Simulation summary

Crystal  Symmetry  Case  measured  Theory  Remark  Surface energy σ [J/m^2]
B8 MgTe  -  (10-10) face, 18.3 Å film  -  DFT (PBE)  -  0.41
tetragonal WSi2  I4/mmm  (101) surface, 6.0 Å film  -  AM05  doubtful: it includes the strain energy of another functional's geometry  2.63
NaCl-type HfC  -  (110) face, 9.9 Å film  HfC (phase not stated): mean surface energy = 1.825 J/m² (1773 K, multiphase equilibrium)  PET-OMat-S (machine-learned potential)  -  3.32
CuAu-type NiPt  -  (101) face, 13.0 Å film  -  DFT (PBE)  -  1.67
CoNi2Si6  Immm  (001) face, 22.7 Å film  -  DFT (PBEsol)  -  1.56
CoNiSi2  P2_1  (001) face, 13.4 Å film  -  optB86b-vdW  doubtful: it includes the strain energy of another functional's geometry  1.56
ordered CdS0.6Se0.4  R3m  (11-20) face, 4.3 Å film  -  PBE+D3(BJ)  doubtful: it includes the strain energy of another functional's geometry  0.48
ordered Hf0.5Zr0.5Se2  R-3m  (11-20) face, 5.0 Å film  -  MACE-MPA-0 (machine-learned potential)  -  -0.03
Ag2S  Cmcm  (010) face, 10.4 Å film  -  PET-OMAD-S (machine-learned potential)  -  0.22
PbAs2O6  P-31m  (11-20) face, 7.5 Å film  -  DFT (PBE)  -  0.58
TiNiSi  F-43m  (110) face, 3.9 Å film  -  DFT (PBE)  -  2.20
ordered W0.5Mo0.5  Cmmm  (010) face, 9.0 Å film  -  EAM (force field)  -  2.38
NaLiH4N2  Fdd2  (010) surface, 8.4 Å film  -  DFT (PBEsol)  -  0.22
bcc Sr  -  (001) face, 16.3 Å film  -  DFT (PBEsol)  -  0.40
Ti3Cu2Al  Pmmn  (010) face, 16.7 Å film  -  DFT (PBE)  doubtful: it includes the strain energy of another functional's geometry  2.16
Hg3Se2Te  Imm2  (010) face, 13.6 Å film  -  PBE+D3(BJ)  doubtful: it includes the strain energy of another functional's geometry  0.36
rock-salt PbS  -  (110) face, 12.5 Å film  -  DFT (PBEsol)  -  0.39
HfZr3O8  Immm  (001) surface, 3.5 Å film  -  r2SCAN meta-GGA  -  2.10
Cd3Zn2Se4Te  Cm  (010) surface, 6.5 Å film  -  PET-MAD-S 1.6 (machine-learned potential)  -  0.39
beta-Ga2O3  C2/m  (100) surface, 6.0 Å film  -  MACE-MPA-0+D3(BJ) (machine-learned potential)  -  0.67
PtCoSi4  R-3m  (11-20) face, 3.9 Å film  -  MACE-MPA-0 (machine-learned potential)  -  1.35
ordered Ga0.8Al0.2P  Imm2  (100) face, 3.9 Å film  -  DFT (PBE)  -  0.61
ZnGeN2  R3m  (11-20) face, 8.1 Å film  -  DFT (PBE)  -  1.09
HgS  P6_3mc  (10-10) face, 7.4 Å film  -  DFT (PBE)  -  0.17